Simulation summary

the aqueous cleavage of the Si-O bond of Si(OSiH3)3-OSiH3 (a cluster model of SiO2) by H3PO4, 3 further explicit waters, etchant at 1 mol/L, an alternative to the lowest path found, associative path
functional: PBE0-D3(BJ)/SMD//B3LYP-D4
remark: this method missed its lab check
Gibbs free energy barrier at 25 °C (largest rise from the reactants or any preceding minimum): 77.6 kJ/mol

Ti–O bond-breaking reaction between HF2⁻ and Ti(OH)3-OSi(OH)3 (titanium silicate in the cluster approximation) under aqueous conditions, 3 additional explicit waters, etchant concentration 1 mol/L, via initial coordination of the entering group to the metal
functional: ωB97M-V/C-PCM//B3LYP-D4
remark: this method missed its lab check; the metal has fewer neighbors than in many solids, so may react far more easily than its film; the metal may hold too few waters; ωB97M-V's barriers on metals are below measured ones; forms with a further bridge, which can be much lower, were left out
Gibbs free energy barrier at 25 °C (largest rise from the reactants or any preceding minimum): 53.0 kJ/mol
log10 of the reaction rate per bond in 1/s from the Eyring equation at 25 °C with 1 M etchant: 3.5